Computed values

At the r2SCAN+D3(BJ)-ATM level, NaAgLiRhH6 (space group P3m1) (remark: doubtful: the cell and its end members may not have kept one structure) shows a ΔH_mix relative to Na2LiRhH6 (P-3m1) and Ag2LiRhH6 (P-3m1) of 9.934 meV/atom.